Calculated properties

Crystal	Space group	System	Theory	Remark	Result	experimental value
Sn6C5Ge	P3m1	-	r2SCAN+rVV10	-	density 6.629 g/cc; avg. NN distance rNN 2.222 Å; unit cell dimension a 3.646 Å; first-shell ⟨d⟩ at the Sn site 2.211 Å	-
diamond-cubic germanium	-	-	DFT-PBE	doubtful	density 5.053 g/cc	density = 5.32 g/cm³ (diamond, 298 K)
Ca2TiMnO6	P4/mmm	-	DFT-PBEsol	-	density 4.296 g/cc; avg. NN distance rNN 2.028 Å; unit cell dimension a 5.327 Å; c-axis lattice parameter 3.800 Å; average nearest-neighbor distance at the 6-coordinate Mn site 1.867 Å	-
Cs2PbSnBr6	Fm-3m	+0.8% uniaxial deformation along [001]	DFT (r2SCAN)	-	density 4.345 g/cc; avg. NN distance rNN 3.169 Å; minimum first-shell distance around Cs 4.155 Å; longest Cs–neighbour distance in the first coordination sphere 4.174 Å; mean transverse normal strain -0.098 %	-